beta-ZnMoO4, P-on-Zn substitution (P_Zn), 1 out of 4; HSE06 hybrid DFT; a-axis length 4.699 Å; lattice constant b 6.478 Å; cell parameter along the c axis 4.825 Å; average nearest-neighbor distance at the 6-coordinate dopant site 1.999 Å; volume change per atom 10.96 %